First-principles data

Q: What does transition-state theory on optB88-vdW//r2SCAN+rVV10 give for the reaction O-H* + Hf(MeCp)2Me2 → O-Hf(MeCp)Me2* + MeCpH (Hf(MeCp)2Me2 = dimethylbis(methylcyclopentadienyl)hafnium) on β-Si₃N₄(0001) surface with OH and NH densities of 6.0 and 6.0 nm⁻², respectively (1.50 nm² surface unit cell, gas-phase pressure of 10 Pa) (remark: r2SCAN+rVV10 missed its lab check on sticking probabilities; a lower path may exist; the slab has a lower form; with estimated vibrations)?
A: The log₁₀ of the net reaction rate per surface site (s⁻¹) at 150 °C, side reactions ignored is -9.9, the log₁₀ of the net reaction rate per surface site (s⁻¹) at 250 °C, side reactions ignored is -8.3, the log₁₀ of the net reaction rate per surface site (s⁻¹) at 350 °C, side reactions ignored is -7.3 and the log₁₀ of the net reaction rate per surface site (s⁻¹) at 450 °C, side reactions ignored is -6.5.

Task: estimate the harmonic transition-state theory on RPBE//rev-vdW-DF2 result for MoO₂Br₂(ads) → MoOBr₂(ads) + O(ads) on Mo(110) at an O precoverage of 8.0 nm⁻² (1.12 nm² surface supercell) (remark: the barrier may be far too high, as the path may not begin at the reactant's lowest pose; the saddle has no imaginary mode on a rigid slab; the layer rearranges into a higher form than its reference, and a lower one may exist).
Answer: log10(k_rev/s⁻¹) at 300 °C, per site at unit coverages 6.3 and log10 of the reactive sticking probability at 300 °C, assuming no blocking by the layer 0.0

Q: What does r2SCAN+rVV10 give for isolated Al adatom on an unsupported 1T-SnSe₂ monolayer?
A: The equilibrium charge state at midgap is 1 e.

Q: What does PBE0-D3(BJ)/SMD//B3LYP-D4 give for the aqueous cleavage of the Ge-Si bond of Ge(OSiH3)3-SiH3 (a cluster model of SiGe under its native oxide) by water (extra explicit H2O: 3, medium: pure water, mechanism: direct with no adduct) (remark: this method missed its lab check)?
A: The Gibbs energy change ΔG for forming the prereaction complex from the separated reactants at 25 °C is 21.6 kJ/mol, the ΔGTS vs. isolated reactants (Ge–O formation + Ge–Si scission + H transfer, T = 25 °C) is 172.7 kJ/mol and the G(product complex) − G(separated reactants) at 25 °C is 19.2 kJ/mol.

Task: estimate the RPBE ΔSCF on r2SCAN+rVV10 geometries result for a C atom (bonded to O, and to Ir of the surface) of intact adsorbed CO on Ir(111), with a quarter layer of O in fcc hollows (2×2) (coverage 0.98 per nm²) (remark: not checked against measurements).
Answer: ΔBE(C 1s) vs. C bonded to O in CO(g) (adsorbate-free surface work function Φ added) -4.75 eV

Task: estimate the r2SCAN meta-GGA result for an O atom (of a hydroxyl; neighbours Ga at 1.83 Å (which has 4 O), Zn at 2.03 Å (4 O); H at 0.997 Å; 1.0 Å from the defect) at interstitial H (charge -1; as a hydroxyl; nearest metals Zn at 2.3 Å, Ga at 2.3 Å, Ga at 2.5 Å, Ga at 3.2 Å and Zn at 3.3 Å) in amorphous Ga-Zn mixed oxide with a molar Ga-to-Zn ratio of 1:1 (remark: such values missed their lab check; a learned potential made the glass; it may ionize in a larger cell; metals trap two of the electrons, and in HSE06 such forms are almost never as stable as charge +1; includes a lasting rearrangement of the glass).
Answer: ¹⁷O quadrupole coupling constant (C_Q) 6.80 MHz and electric field gradient asymmetry parameter 0.39

Q: What does RPBE give for Cl at the coincidence interface of Mo(110) with Ti(0001) (one solute atom per 1.05 nm², matched at 15:14 surface cells, rotated by 0.4°, Ti strained by 1.4% and -0.6%) (remark: the same calculation in r2SCAN missed its lab check; an idealized interface, with no sites tried inside the Ti; the partner has distorted; a lower, rearranged form isn't counted; the host has moments that may be an artifact)?
A: The Rice-Wang change in work of separation per solute atom, solute on the Mo fracture surface (negative if embrittling) is -4.29 eV.

Task: estimate the transition-state theory on RPBE//r2SCAN+rVV10 result for the reaction O-H* + AlMe2(OiPr) → O-AlMe(OiPr)* + CH4 (first ligand exchange) on hydroxylated monoclinic HfO2(-111), with 2.3 terminal OH and 2.3 bridging OH per nm² (1.31 nm² surface cell) (remark: r2SCAN+rVV10 missed its lab check on barriers).
Answer: base-10 logarithm of the forward reaction rate constant (s⁻¹) from the adsorbed complex at 100 °C 7.1, base-10 logarithm of the forward reaction rate constant (s⁻¹) from the adsorbed complex at 200 °C 8.4, base-10 logarithm of the forward reaction rate constant (s⁻¹) from the adsorbed complex at 300 °C 9.2 and base-10 logarithm of the forward reaction rate constant (s⁻¹) from the adsorbed complex at 400 °C 9.8

Task: estimate the DFT (PBEsol) result for cation-deficient rocksalt ZnO with 4.17% Sc and 2.08% compensating vacancies on the cation sublattice (no applied stress, one SQS realization with cell contents Zn₄₅Sc₂O₄₈) (remark: the same calculation in r2SCAN+rVV10 missed its lab check).
Answer: total energy relative to the wurtzite structure 170.0 meV per formula unit

Q: What does rev-vdW-DF2//r2SCAN+rVV10 give for the reaction Cl* + H* → HCl(g) (recombinative desorption) at neighbouring atoms of two dimers in one row (Ge-Cl and Ge-H) on otherwise H-terminated Ge(001)-(2×1) (surface cell area 2.56 nm²) (remark: r2SCAN+rVV10 missed its lab check on barriers; no saddle was found)?
A: The activation barrier is 1.92 eV.

Task: estimate the ωB97M-V//ωB97X-D3(BJ) result for the gas-phase dissociation cyclopentanone⁺ → C5H7O (SMILES O=C1[CH]CCC1) + H⁺ (remark: not checked against measurements).
Answer: dissociation energy (T = 0 K) 8.18 eV

Q: What does PBEsol on HSE06 geometries give for hydrogen at an interstitial site adjacent to a substitutional gold impurity in diamond cubic Si (charge -1, spin 1/2, about C1 symmetry, nucleus: Si with 3 Si at 2.32 to 2.34 Å, 1 H at 2.40 Å and 1 Au at 2.41 Å, 4.08 Å from the atom with the most spin) (remark: rough, as it's sensitive to the k-mesh; the isotropic part lacks core polarization)?
A: The ²⁹Si isotropic hyperfine coupling constant is 12.0 MHz and the b(²⁹Si) (A∥ = a + 2b) is 0.91 MHz.

Q: What does ωB97M-V//ωB97X-D3(BJ) give for the gas-phase dissociation SnHBr2 → SnBr2 + H (remark: not checked against measurements)?
A: The bond cleavage energy at 0 K is 1.12 eV.

Task: estimate the r2SCAN+rVV10//rev-vdW-DF2 result for the surface step CH₃CHC(O)CHCCHC* + O* → CH₂CHC(O)CHCCHC* + OH* on the (0001) face of ruthenium (remark: the same calculation in rev-vdW-DF2 missed its lab check).
Answer: activation energy relative to the separately adsorbed reactants 1.43 eV

Q: What does r2SCAN+rVV10 on rescaled PBEsol geometries give for the ledge along [011] on the (100)-oriented surface of Al (#225) (unreconstructed, monatomic step, from vicinal (11 1̄ 1), terrace width 15.6 Å) (remark: such dipoles came out smaller than the few measured ones)?
A: The step dipole per period along the edge (positive values lower the work function) is 0.075 D.

Q: What does r2SCAN meta-GGA give for an O atom (bonded to 1 In, 1 Ga and 2 Zn; 3.76 Å from the defect) at an O vacancy holding one H (charge +1; as H on metal; the missing O was bonded to 2 In and 1 Ga; nearest metals Ga at 1.9 Å, In at 2.1 Å, In at 2.5 Å, Ga at 3.5 Å and In at 3.5 Å) in melt-quenched amorphous InGaZnO₄ (quench rate 270 K/ps) (remark: such values missed their lab check; a learned potential made the glass)?
A: The ¹⁷O quadrupole coupling constant (C_Q) is -2.15 MHz and the electric field gradient asymmetry parameter is 0.50.

Task: estimate the ωB97M-V/SMD//B3LYP-D4 result for HCl-mediated Si–N bond cleavage in the Si(OH)₃-NH₂ cluster model of SiN_x in water (with 3 extra water molecules treated explicitly, 1 mol L⁻¹ preassembled etchant, via an associative pathway) (remark: this method missed its lab check).
Answer: Gibbs energy change ΔG for forming the prereaction complex from the separated reactants at 25 °C -26.2 kJ/mol, relative Gibbs energy of TS1 (Si-Cl formation, 25 °C, separated reactants taken as zero) -3.5 kJ/mol, ΔG(INT) vs. separated reactants (adduct, 25 °C) -12.2 kJ/mol, ΔG of TS2 vs. separated reactants (Si–N cleavage, 25 °C) 17.3 kJ/mol and G(product complex) − G(separated reactants) at 25 °C -7.4 kJ/mol

Task: estimate the r2SCAN+rVV10//rev-vdW-DF2 result for the elementary step TiF₄* + SiI₃* → TiF₃* + SiFI₃* on Si-terminated C54-TiSi₂(111) (remark: this method puts whole depositions too far uphill).
Answer: reaction energy at infinite separation of the adsorbed species 0.40 eV

Task: estimate the PBEsol + Landauer transport result for the fcc Ir(111) / C49 ZrSi2(001) junction (listed from the bottom up, matched at 17:4 surface cells, strained by up to 1.6%, each crystal's close-packed rows turned from the last one's by 11°) (remark: the same calculation in r2SCAN missed its lab check on sharp joins of pure metals; an idealized interface; may not be converged).
Answer: Sharvin-corrected specific resistance 3.47 fΩ m², mean electron reflection probability for incidence from the lower Ir 89.6 %, mean electron reflection probability, upper ZrSi₂ side 47.7 % and area-normalised Landauer conductance, G/A 0.1980 ×10¹⁵ S/m²

Q: What does PBEsol on r2SCAN geometries give for an extra La atom in fluorosilicate glass (SiOF) with 7% F (q = +2, EF = Eg/2 above the VBM, average of the lowest-energy sites of all cells) (remark: not checked against measurements; the glass is a bond-switching model)?
A: The heat of solution relative to bulk La is 0.13 eV and the solution energy relative to a free lanthanum atom is -4.61 eV.

Task: estimate the ωB97M-V with measured sublimation enthalpies and rev-vdW-DF2's formation energy of the solid result for the reaction 1/2 [RuF5]2(g) + 9/2 SiH3Cl(g) → RuSi(s) + 5/4 SiF4(g) + 9/4 SiCl2(g) + 27/4 H2(g) (remark: this method missed its lab check).
Answer: ΔrH(298 K) -9.80 eV

Task: estimate the rev-vdW-DF2//r2SCAN+rVV10 result for the ligand transfer F* + Si(CH3)4 → CH3* + SiF(CH3)3, which hands CH3 to a top Ga atom (originally bonded to 5 F) on GaF3(01-12) at its fivefold site (2.01 nm² cell) (remark: r2SCAN+rVV10 missed its lab check on barriers).
Answer: intrinsic activation energy (relative to the adsorbed reactant) 0.67 eV, apparent activation barrier relative to the separated reactants -0.22 eV, activation energy of the reverse reaction, measured from the adsorbed products 1.21 eV and overall barrier including desorption (largest rise from any state to a later one) 1.24 eV

Q: What does DFT (PBEsol) give for rutile TiO2 with 2 Ga for Ti and 1 W for Ti in 8 formula units (lowest arrangement found, stress-free, space group C2, the ideal rutile cell's axes a ≤ b, single domain at 0 K and fixed strain) (remark: the same calculation in r2SCAN+rVV10 missed its lab check; functionals disagree over twofold along one direction; functionals disagree on whether it's polar; the cell is polar, so this may be a frozen ferroelectric's response; undoped rutile TiO2 comes out much too soft)?
A: The smallest principal static dielectric constant εs,min is 55.5, the middle eigenvalue of the static dielectric tensor is 70.3 and the static dielectric constant εs (largest principal component) is 226.

Task: estimate the r2SCAN with HSE06 band edges result for As on B's site in BN (F-43m) (remark: an unsure finite-size correction).
Answer: zero-phonon line for hole capture in charge state +1 3.98 eV, relaxation energy for hole capture in charge state +1 1.36 eV, ⟨ħω⟩ (h⁺ capture, initial q = +1) 96 meV, Huang–Rhys factor (lower bound) for hole capture in the +1 charge state 14.2, crossing-point barrier for nonradiative multiphonon hole capture by the center in charge state +1 1.26 eV and emission FWHM at room temperature for hole capture in charge state +1 0.87 eV

Task: estimate the r2SCAN meta-GGA result for Sn3 Zr5 (#193) (relaxed using the r2SCAN functional).
Answer: a-axis ρ₀λ figure of merit in the constant-mean-free-path approximation 37.1 ×10⁻¹⁶ Ω m², ρ₀λ product along c (constant mean free path approximation) 20.4 ×10⁻¹⁶ Ω m² and ratio λ/⟨σ⟩ of mean free path to direction-averaged conductivity (constant λ) 29.1 ×10⁻¹⁶ Ω m²

Task: estimate the DFT-LDA result for polar Pca2₁ HfO₂ with cation-site fractions of 6.25% La and 6.25% Nb (zero stress, single Hf₂₈La₂Nb₂O₆₄ SQS, homogeneous polarization switching via Pbcm, O ions crossing the cation planes) (remark: not checked against measurements).
Answer: polarization switching barrier 145.2 meV per formula unit, total energy change on polarization reversal with the dopant configuration frozen 1.8 meV per formula unit and spontaneous polarization Ps (half the switched charge along c) 67.7 μC/cm²

Task: estimate the PBE0-D3(BJ)//ωB97X-D3(BJ) result for the dissociative attachment of a free electron to H₂NO (gas phase, products NH₂⁻ and O) (remark: not checked against measurements).
Answer: thermochemical threshold Eth(0 K) 3.42 eV

Q: What does r2SCAN+rVV10 give for a free-standing (100) slab of antipolar orthorhombic (Pbca) ZrO₂ with 4 cation layers (indexed with a = 10.1 Å, b = 5.3 Å, c = 5.1 Å, no adsorbates) (remark: not checked against measurements; the k-mesh can miss a band edge)?
A: The average ionization potential of the two surfaces is 7.40 eV, the electron affinity referenced to the mean vacuum level of the two surfaces is 3.28 eV and the calculated band-gap energy (counting any surface states) is 4.12 eV.

Q: What does B2GP-PLYP-D3(BJ)//ωB97X-D3(BJ) give for gaseous WClBr (name: bromochlorotungsten) (remark: not checked against measurements; a ground state's spin is unsure)?
A: The vertical IP is 8.05 eV, the adiabatic ionisation energy is 7.83 eV and the electron affinity at the fixed neutral geometry is 1.81 eV.

Q: What does r2SCAN meta-GGA give for an O atom (bonded to 3 In and 1 Ga; 2.62 Å from the defect) at an O vacancy holding two H (charge 0; as two H on metals; the missing O was bonded to 1 In and 2 Ga; nearest metals Ga at 1.9 Å, Ga at 2.0 Å, In at 2.3 Å, In at 3.2 Å and Ga at 3.2 Å) in amorphous In-Ga mixed oxide with a molar In-to-Ga ratio of 3:1 (remark: such values missed their lab check; a learned potential made the glass; the sign means little, as η is near 1)?
A: The ¹⁷O quadrupole coupling constant (C_Q) is 2.17 MHz and the electric field gradient asymmetry parameter is 0.92.

Q: What does ωB97M-V//ωB97X-D3(BJ) give for the gas-phase dissociative ionization e⁻ + SiEt4 → SiEt3⁺ + C2H5 + 2 e⁻ (remark: not checked against measurements)?
A: The thermochemical threshold Eth(0 K) is 9.69 eV.

Task: estimate the LC-ωPBE-D3(BJ)/SMD//B3LYP-D4 result for attack by two HF(aq) on the SiN_x model cluster Si(NHSiH₃)₂(OH)-NHSiH₃ with rupture of the Si–N bond (with 3 extra water molecules treated explicitly, 1 mol L⁻¹ preassembled etchant, via an associative pathway) (remark: this method missed its lab check).
Answer: Gibbs energy change ΔG for forming the prereaction complex from the separated reactants at 25 °C 17.8 kJ/mol, Gibbs free energy of the first transition state (Si-F bond formation and H transfer) relative to the separated reactants at 25 °C 47.1 kJ/mol, ΔG(INT) vs. separated reactants (adduct, 25 °C) 5.7 kJ/mol, ΔG of TS2 vs. separated reactants (Si–N cleavage, 25 °C) 11.0 kJ/mol and G(product complex) − G(separated reactants) at 25 °C -44.5 kJ/mol